crystal, system, functional, remark, ¹⁷O C_Q [MHz]
low-density a-InGaZnO4 model with ρ = 5.53 g·cm⁻³, "O atom (bonded to 1 In and 2 Ga; 3.28 Å from the defect) at an O vacancy (charge +2; the missing O was bonded to 2 In and 2 Zn; nearest metals In at 2.0 Å, Zn at 2.5 Å, In at 2.6 Å, Zn at 3.1 Å and Zn at 3.3 Å)", HSE06 on r2SCAN geometries, such values missed their lab check; a learned potential made the glass; includes a lasting rearrangement of the glass, 6.05